DFT results

Crystal & Symmetry & Method & Remark & AsP₅–AsBi₅ mixing energy (Cm endmembers as reference) [meV atom⁻¹] \\
\hline
ordered As₀.₅P₁.₅Bi & Cm & r2SCAN+D3(BJ) & doubtful: the cell and its end members may not have kept one structure & 82.23 \\